DFT results

DFT-r2SCAN gives a Si dangling bond (backed by two C and one N) with added H near the interface of nitrided SiO2 on 4H-SiC(11-20) (0.7 Å on the 4H-SiC side of interface 1) (remark: one site in one model; this method missed its lab check) a Si-H bond length (charge state 0) of 1.479 Å, a harmonic Si-H stretch wavenumber (charge state 0) of 2238 cm-1, an anharmonic Si-H stretch wavenumber (charge state 0) of 2173 cm-1, a harmonic Si-D stretch wavenumber (charge state 0) of 1610 cm-1 and an anharmonic Si-D stretch wavenumber (charge state 0) of 1576 cm-1.
DFT-r2SCAN predicts that a Si dangling bond (backed by three Si) with added H near the interface of HfO2/SiO2 on Si(001) (model 2) (0.8 Å deep in Si, interface 1, top SiO2/Si(001) interface) (remark: one site in one model; this method missed its lab check) has a Si-H bond length (charge state 0) of 1.492 Å, a harmonic Si-H stretch wavenumber (charge state 0) of 2162 cm-1, an anharmonic Si-H stretch wavenumber (charge state 0) of 2092 cm-1, a harmonic Si-D stretch wavenumber (charge state 0) of 1556 cm-1 and an anharmonic Si-D stretch wavenumber (charge state 0) of 1519 cm-1.
DFT-r2SCAN predicts that a silicon dangling bond with three silicon neighbors after hydrogen addition, close to the interface of SiO2 with Si(001) (Si side of interface 2, d = 0.8 Å) (remark: one site in one model; this method missed its lab check) has a Si-H bond length (charge state 0) of 1.484 Å, a harmonic Si-H stretch wavenumber (charge state 0) of 2217 cm-1, an anharmonic Si-H stretch wavenumber (charge state 0) of 2152 cm-1, a harmonic Si-D stretch wavenumber (charge state 0) of 1595 cm-1 and an anharmonic Si-D stretch wavenumber (charge state 0) of 1561 cm-1.
DFT-r2SCAN gives a Si dangling bond (backed by two O and one Ge) with added H near the interface of SiO2 on Ge(001) (in the amorphous SiO2, 1.1 Å away from interface 2) (remark: one site in one model; this method missed its lab check) a Si-H bond length (charge state 0) of 1.479 Å, a harmonic Si-H stretch wavenumber (charge state 0) of 2232 cm-1, an anharmonic Si-H stretch wavenumber (charge state 0) of 2165 cm-1, a harmonic Si-D stretch wavenumber (charge state 0) of 1606 cm-1 and an anharmonic Si-D stretch wavenumber (charge state 0) of 1571 cm-1.
DFT-r2SCAN gives a Si dangling bond (backed by three N) with added H near the interface of SiO2 on Si3N4 (model 2) (in the amorphous Si3N4, 2.3 Å away from interface 1) (remark: one site in one model; this method missed its lab check) a Si-H bond length (charge state 0) of 1.461 Å, a harmonic Si-H stretch wavenumber (charge state 0) of 2327 cm-1, an anharmonic Si-H stretch wavenumber (charge state 0) of 2260 cm-1, a harmonic Si-D stretch wavenumber (charge state 0) of 1675 cm-1 and an anharmonic Si-D stretch wavenumber (charge state 0) of 1639 cm-1.
DFT-r2SCAN predicts that an O vacancy with added H and OH near the interface of HfO2/SiO2 on Si0.75Ge0.25(001) strained to Si (0.1 Å inside the amorphous SiO2 layer, measured from interface 1 with the upper (001) face of Si0.75Ge0.25) (remark: one site in one model; this method missed its lab check) has a Si-H bond length (charge state 0) of 1.492 Å, a harmonic Si-H stretch wavenumber (charge state 0) of 2128 cm-1, an anharmonic Si-H stretch wavenumber (charge state 0) of 2045 cm-1, a harmonic Si-D stretch wavenumber (charge state 0) of 1531 cm-1 and an anharmonic Si-D stretch wavenumber (charge state 0) of 1488 cm-1.
DFT-r2SCAN gives a Si dangling bond (backed by two N and one O) with added H near the interface of Si2N2O on Si(001) (3.5 Å into the amorphous Si2N2O from interface 1) (remark: one site in one model; this method missed its lab check) a Si-H bond length (charge state 0) of 1.456 Å, a harmonic Si-H stretch wavenumber (charge state 0) of 2388 cm-1, an anharmonic Si-H stretch wavenumber (charge state 0) of 2331 cm-1, a harmonic Si-D stretch wavenumber (charge state 0) of 1718 cm-1 and an anharmonic Si-D stretch wavenumber (charge state 0) of 1688 cm-1.
ωB97X-D3(BJ) gives gaseous SiH3OO (name: silylperoxyl radical) a Si-H bond length of 1.475 Å, a Si-O bond length of 1.721 Å and a O-O distance of 1.329 Å.
ωB97X-D3(BJ) gives gaseous SiH3O⁻ (singlet, anion of: siloxy radical) a Si-H bond length of 1.528 Å and a Si-O distance of 1.566 Å.
DFT-r2SCAN gives a Si dangling bond (backed by two N and one O) with added H near the interface of Si4O5N2 on Si(001) (in the amorphous Si4O5N2, 4.1 Å away from interface 1) (remark: one site in one model; this method missed its lab check) a Si-H bond length (charge state 0) of 1.465 Å, a harmonic Si-H stretch wavenumber (charge state 0) of 2306 cm-1, an anharmonic Si-H stretch wavenumber (charge state 0) of 2239 cm-1, a harmonic Si-D stretch wavenumber (charge state 0) of 1659 cm-1 and an anharmonic Si-D stretch wavenumber (charge state 0) of 1624 cm-1.